Simulation summary

Cu2HfTe2Se (C2/m) by r²SCAN => conduction-band density-of-states effective mass 1.2 m_e, conduction band effective density of states N_c at 300 K 3.4e+19 per cm³, energy difference between the first and second conduction bands 0.48 eV, effective mass (holes) 0.55 m_e, density-of-states mass m_d* for holes 0.83 m_e, hole effective density of states (Nv) at 300 K 1.9e+19 per cm³
Pu2Os3Si (R-3m) by r²SCAN => principal component of the electric field gradient at the silicon site -1.56 ×10²¹ V/m², η of the EFG at Si 0.00
LaMg2Rh2 (P4/mbm) by r²SCAN => E_f -0.54 eV per atom
Os2NBr8 (P-1) by r2SCAN+rVV10 => electron band mass 6.90 m_e
Ta6Mo5Sb (Immm) by r²SCAN => cell volume per atom 17.1 Å³/atom
Sr3N2 (R-3) by r²SCAN => nitrogen 2p occupation number per atom 4.8, band center ε_2p − E_F of occupied N states -0.75 eV
NiPtHfO6 (P42nm) by r2SCAN+U => elastic constant C11 201 GPa, elastic constant C12 146 GPa, elastic constant C13 133 GPa, elastic constant C33 331 GPa, elastic constant C44 81.6 GPa, elastic constant C66 161 GPa
YPtCrO6 (P-31c) by r²SCAN => magnetic moment per atom 0.11 μB per atom